Simulation summary

crystal	symmetry	case	theory	remark	result
corundum (alumina)	-	C_O-Y_Al associate, charge +1, spin 1/2, about C1 symmetry, nucleus: Al with 5 O at 1.84 to 1.99 Å and 1 C at 1.98 Å, 1.98 Å from the atom with the most spin	r2SCAN on HSE06 geometries	a lower, rearranged state exists	quadrupole coupling eQVzz/h of ²⁷Al -10.3 MHz; net spin on the atom (in its Voronoi cell) -0.003 electrons
beta-silicon nitride	-	B_Si-C_Si associate, μ_tot(q = +1) = 2 μB, μ_tot(q = 0) = 1 μB, q = 0 in a metastable atomic configuration	DFT-r2SCAN	such energies were too low in their lab check	vertical emission energy if radiative (electron capture at charge +1) 3.76 eV; vertical photoionization energy (hole release from charge +1) 1.23 eV
bare Cu(110) substrate	-	ordered monolayer of the thiol C18H38S (R-SH → RS* + ½ H2, R = octadecyl), packing density 3.72 molecules/nm², 1 per supercell	rev-vdW-DF2	not checked against measurements; without the metal adatoms that real thiolates bind; a thicker slab binds a little more weakly	reaction energy per molecule (from the uncoated surface and the gas, negative if favourable) -2.91 eV; reaction energy per area (from the uncoated surface and the gas, negative if favourable) -10.8 eV/nm²
2H-MoTe2 (P63/mmc) with Br on 1.56% of the Te sites (4.1×10²⁰ cm⁻³)	-	bulk layered crystal, periodic array of neutral dopants, at the undoped r2SCAN+rVV10 lattice, site symmetry 3m, no spin-orbit coupling	LAK on r2SCAN+rVV10 geometries	not checked against measurements; another form is close in energy, and other methods may prefer it	share of the conduction band edge on Br 1.0 %; spin splitting of the conduction band edge (minority minus majority) 0.023 eV
ligand redistribution Ta(CH3O)5(g) + Si2H6(g) → TaH(CH3O)4(g) + CH3OSiH2SiH3(g)	-	-	ωB97X-D3(BJ)	-	activation entropy at 298 K and 1 bar (from separated reactants, singlet path) -187.5 J/(mol K); zero-point contribution to the activation enthalpy (from separated reactants, singlet path) 7.6 kJ/mol
densified amorphous SiO2	-	reaction Si-O + HCl → Si-Cl + H-O of one molecule with one Si-O bond, at one 1.65 Å bond picked for a low product, with the attacked Si bonded to 4 O, and the leaving O to 2 Si at an angle of 123° to the bond	r2SCAN on r2SCAN+rVV10 geometries	not checked against measurements; the glass is a bond-switching model	energy of the molecule beside the bond before it reacts (relative to the free gas and the empty glass) 0.83 eV
elementary step CH3CH* + * → CH3* + CH* on Rh(100)	-	-	RPBE//rev-vdW-DF2	-	activation barrier from the adsorbed reactant 1.02 eV
interstitial Ca impurity in hydrogenated silicon carbonitride dielectric (amorphous SiCN:H, [H] = 21 at.%)	-	charge state 0, ground-state site in each structural model, averaged over models	HSE06 on r2SCAN geometries	not checked against measurements; the glass is a bond-switching model; the guest binds to a flaw of the glass in some cells; the glass settled further in some cells	solution energy (against a free Ca atom) -5.08 eV
monoclinic hafnium oxide	-	Sr_Hf-V_O associate, charge +1, spin 1/2, on the O site with 3 Hf at a mean 2.08 Å, about C1 symmetry, nucleus: Hf with 7 O at 2.04 to 2.26 Å, 2.21 Å from the atom with the most spin	DFT-HSE06	this charge is never the stable one; the isotropic part lacks core polarization	principal ¹⁷⁷Hf hyperfine value (smallest in size) -12.3 MHz; principal ¹⁷⁷Hf hyperfine value (middle in size) -13.1 MHz; principal ¹⁷⁷Hf hyperfine value (largest in size) -13.7 MHz
TiN (titanium nitride)	Fm-3m	ordered alloy formed by replacing 1 out of every 8 Ti atoms with Nb, neutral Ti7NbN8 cell of symmetry Fm-3m, in tension along [100], other stresses relaxed	DFT-r2SCAN	-	strain energy (at 13.6% tensile strain) 186.5 meV/atom; strain energy (at 15% tensile strain) 214.9 meV/atom; strain energy (at 17.5% tensile strain) 262.7 meV/atom
bare Au(111)	-	ordered monolayer of the amine C10H6F17N (R-NH2 → RNH2*, R = 1H,1H,2H,2H-perfluorodecyl)	r2SCAN+rVV10 on rev-vdW-DF2 geometries	this kind of calculation missed its lab check; without the herringbone reconstruction	packing density with the lowest energy per molecule (out of 2.29, 2.75 and 3.43) 2.75 molecules/nm²
reaction Ru(tmm)(CO)3* → Ru(tmm)(CO)2* + CO* on Ru(10-15) precovered with 11.8 H per nm²	-	1.69 nm² cell, tmm: trimethylenemethane	RPBE//rev-vdW-DF2	a ligand is bound by another atom than usual; the top lies below the separated reactants or products	activation barrier from the adsorbed reactant -0.02 eV
AlN (aluminum nitride)	-	Sc_Al-H_i associate, total spin moment of 1 μB in the 0 charge state and 0 μB in the -1 charge state	DD-r2SCAN	one charge is never the lowest (negative U); such values missed their lab check	vertical emission energy if radiative (electron capture at charge 0) 2.70 eV; vertical photoionization energy (electron release from charge -1) 5.23 eV; vertical emission energy if radiative (hole capture at charge -1) 1.42 eV; vertical photoionization energy (hole release from charge 0) 3.95 eV
GaP (gallium phosphide)	-	N_P-H_i associate, charge 0, spin 1/2, about C3v symmetry, nucleus: P with 4 Ga at 2.36 Å, 9.97 Å from the atom with the most spin, mean of 3 alike	PBEsol on HSE06 geometries	-	net spin on the atom (in its Voronoi cell) 0.002 electrons
Si (silicon)	Fd-3m	Hf interstitial at the perfect screw (0°) dislocation, Burgers vector 1/2⟨110⟩, line along ⟨110⟩, core structure: glide set, reconstructed with a double period, one defect per 15.4 Å of line	HSE06 on r2SCAN geometries	the same calculation in r2SCAN missed its lab check	binding energy to the dislocation (positive if they attract, Fermi level 0.22 eV above the valence band) 1.52 eV; binding energy to the dislocation (positive if they attract, Fermi level 0.95 eV above the valence band) 2.07 eV
hexagonal La2O3	P-3m1	Al on La's site next to N on O's site, charge -1, at a 4-fold site of O, C1 but nearly Cs symmetry	RPBE at r2SCAN's lattice	-	bond length N-Al (at the defect) 1.869 Å; mean distance from Al to 3 O neighbours (for the defect's Al) 1.841 Å
Al3Ir	P6_3/mmc	suspended 0.82 nm diameter [0001]-oriented nanowire, 27 atoms per unit cell, composition Al20Ir7, T = 300 K, transport along the wire axis	PBEsol on rescaled r2SCAN geometries	not checked against measurements; partly reconstructed from the ideal cut	ballistic conductance 2.43 G₀; ballistic conductance per cross-sectional area 0.353 ×10¹⁵ S/m²; ratio to the bulk's ballistic conductance per area 0.901; ratio to the bulk's conductivity (at the same constant relaxation time) 0.690
amorphous mixed oxide of indium, gallium and zinc in the atomic proportions 2:3:1	-	O atom (bonded to 1 In and 2 Ga at 1.83 to 2.12 Å), non-defective cell, melt-quench realization 7	r2SCAN with semicore states	such values missed their lab check; a learned potential made the glass	quadrupole coupling C_Q of ¹⁷O 5.39 MHz
Al4Sb3As	P-43m	Ru_i, ordered structure, atoms exchanged with the bulk elements	rev-vdW-DF2 with HSE06 band edges	a lower state may be missing; not checked against measurements	formation energy with Fermi level in mid gap 1.98 eV; most stable charge with Fermi level in mid gap 1 e
bare anatase TiO2(101) slab	-	ordered monolayer of the sulfonic acid C10H5F17O3S (R-SO3H → RSO3* + H*, R = 1H,1H,2H,2H-perfluorodecyl, H* on a surface anion)	rev-vdW-DF2	not checked against measurements; a small difference, which magnifies errors	reaction energy per added molecule (on going from 2.07 to 2.58 per nm², negative if favourable) -2.7 eV; reaction energy per added molecule (on going from 2.58 to 3.45 per nm², negative if favourable) -2.3 eV
amorphous GaZnO_x (Ga/Zn = 1/2)	-	O atom (bonded to 4 Zn; 2.96 Å from the defect) at an O vacancy (charge +2; the missing O was bonded to 4 Zn; nearest metals Zn at 1.9 Å, Zn at 2.1 Å, Zn at 2.4 Å, Zn at 3.0 Å and Zn at 3.3 Å)	LAK on r2SCAN geometries	such values missed their lab check; a learned potential made the glass; the sign means little, as η is near 1	quadrupole coupling C_Q of ¹⁷O -0.69 MHz
GaN (gallium nitride)	-	Ca_Ga-Mn_Ga associate, charge 0, spin 3/2, about Cs symmetry, nucleus: Mn with 4 N at 1.77 to 1.93 Å, part of the defect and with the most spin	r2SCAN on HSE06 geometries	not checked against measurements	quadrupole coupling eQVzz/h of ⁵⁵Mn 65.3 MHz
reaction Ir(EtCp)(chd)* + O* → Ir(chd)* + cyclo[C(CH2CH3)(O)CHCHCHCH]* on Ir(100)	-	chd: 1,3-cyclohexadiene	harmonic transition-state theory on r2SCAN+rVV10//rev-vdW-DF2	the same calculation in rev-vdW-DF2 missed its lab check on barriers; DFT didn't follow the whole path	log10 of the backward rate constant in s⁻¹ (300 °C, per site at unit coverages) -21.7
Mo substituting for Si at the (113) twin boundary in C54 TiSi2	-	1.4 solute atoms per nm², with a the shortest axis and c the longest	PBEsol + Landauer transport	the same calculation in r2SCAN missed its lab check on pure metals' clean boundaries; may not be converged	specific resistance added to the clean boundary's 0.080 fΩ m²; specific resistance 1.74 fΩ m²; mean electron reflection probability 51.1 %; Landauer conductance per area 0.2938 ×10¹⁵ S/m²
otherwise adsorbate-free AlSb(110) surface	-	reaction Cl* → Cl(g) (desorption of a radical) at a surface Al atom, with a bare neighbouring Sb atom, 1.61 nm² surface cell	RPBE//r2SCAN+rVV10	not checked against measurements	desorption energy 3.00 eV
O interstitial defect in amorphous InGaZnO4	-	site where it relaxes to a peroxide ion in the 0 charge state, with one O coordinated to Ga at 1.95 and 2.16 Å and the other to Zn at 1.99 Å and Ga at 2.03 Å	DFT-HSE06	a learned potential made the glass; not checked against measurements, and a related check on crystals missed; the RPA puts such levels lower in energy; one site in one model; includes a lasting rearrangement of the glass	transition level below conduction band (0/-2) 0.61 eV
amorphous mixed oxide of indium, gallium and zinc in the atomic proportions 1:2:1	-	O atom (bonded to 1 In, 2 Ga and 1 Zn at 1.93 to 2.30 Å), non-defective cell, melt-quench realization 7	LAK on r2SCAN geometries	such values missed their lab check; a learned potential made the glass	quadrupole coupling C_Q of ¹⁷O 0.99 MHz
bare Cr2O3(01-12)	-	reaction Cr(CH3COO)* + CH3COOH(g) → Cr(CH3COO)2* + H* (on O) at a top Cr atom (originally bonded to 5 O), 1.32 nm² cell	HSE06-D3(BJ)//r2SCAN+rVV10	not checked against measurements; a state may be metastable	reaction energy of the ligand's uptake -2.11 eV
substitutional C on the Si site near the SiO2/4H-SiC(1-100) interface	-	a-SiO2 side, 5.8 Å from interface 1, site with 4 O nearest neighbors	DFT-HSE06	one site in one model; one charge is only metastable; includes a wider rearrangement of the stack; not converged with the cell's size; its depth differs with its charge; this method missed its lab check; includes rebonding	vertical level above valence band of 4H-SiC (charge -1 to 0) 1.47 eV; relaxation energy after the vertical transition (charge -1 to 0) 2.64 eV; mass-weighted displacement ΔQ between the charge states (0/-1) 15.8 amu^½ Å
4H-silicon carbide	P6_3mc	Sc_Si-O_i associate, 4H polytype, charge +1, spin 1, on the quasi-cubic site of Si, about C1 symmetry, nucleus: Si with 1 O at 1.68 Å and 3 C at 1.84 to 1.86 Å, 2.63 Å from the atom with the most spin	DD-PBE0 on HSE06 geometries	the ground state is unsure; the isotropic part lacks core polarization	isotropic ²⁹Si hyperfine coupling a -15.6 MHz; axial ²⁹Si hyperfine coupling b (A∥ = a + 2b) -2.03 MHz
amorphous mixed oxide of indium, gallium and zinc in the atomic proportions 1:4:1	-	O atom (bonded to 1 In and 2 Ga; 3.70 Å from the defect) at interstitial H (charge -1; as H on metal; nearest metals Ga at 1.7 Å, Ga at 1.8 Å, Ga at 2.7 Å, Ga at 2.9 Å and Zn at 3.2 Å)	DFT-r2SCAN	such values missed their lab check; a learned potential made the glass; usually not the lowest form at this charge	quadrupole coupling C_Q of ¹⁷O 5.88 MHz; field-gradient asymmetry η 0.51
Σ7 (0001) twist grain boundary in hcp Ti	-	-	r2SCAN + Landauer transport	this method missed its lab check; may not be converged	specific resistance of one spin channel alone (spin up) 3.73 fΩ m²; specific resistance of one spin channel alone (spin down) 3.95 fΩ m²